Simulation summary

Compound; System; Functional; Remark; Binding energy E_b of the germanium 3d5/2 level with respect to the vacuum level of the surface without adsorbates (calibrated to one measured line) [eV]; Ge 3d5/2 chemical shift referenced to the substrate's own Ge 3d5/2 line [eV]; Initial-state Ge 3d5/2 chemical shift referenced to the substrate signal [eV]; Final-state (screening) contribution to the Ge 3d5/2 binding energy shift from the substrate line [eV]
(2×1)-reconstructed Ge(100) surface with one Ge–OH and one Ge–H per dimer, all Ge–OH on the same side of the row; "surface Ge atom (bonded to 3 Ge, and to O of the adsorbate; 2.8 Å below the adsorbate-free surface's top heavy atom) beside reacted O3 (split into O (on Ge) and O2 (on Ge)), coverage 0.78 per nm²"; r²SCAN ΔSCF on r²SCAN+rVV10 geometries; "a 3p hole stands in for the 3d one; other products may be lower"; 34.33; 0.49; 0.27; 0.22